Simulation summary

- anatase titanium dioxide [No. 141], substitutional Ni on the Ti site (Ni$_{\mathrm{Ti}}$), charge +2, spin 1, about C2 symmetry, nucleus: Ti with 6 O at 1.81 to 2.16 Å, 2.16 Å from the atom with the most spin, mean of 2 alike: r²SCAN on HSE06 geometries (remark: hardly checked against measurements for such a metal; a lower, rearranged state exists; in a test radical the isotropic part was over 25% off the all-electron value) isotropic ⁴⁷Ti hyperfine coupling a 1.59 MHz, axial ⁴⁷Ti hyperfine coupling b (A∥ = a + 2b) 0.07 MHz
- zircon-type hafnium silicate, complex of substitutional La on the Hf site and substitutional Ti on the Hf site (La$_{\mathrm{Hf}}$–Ti$_{\mathrm{Hf}}$), charge +1, spin 1, about C1 symmetry, nucleus: Ti with 7 O at 1.91 to 2.10 Å, part of the defect, 3.03 Å from the atom with the most spin: DD-PBE0 on HSE06 geometries (remark: transition-metal guests' couplings missed their lab check) isotropic ⁴⁷Ti hyperfine coupling a 0.18 MHz, axial ⁴⁷Ti hyperfine coupling b (A∥ = a + 2b) 0.02 MHz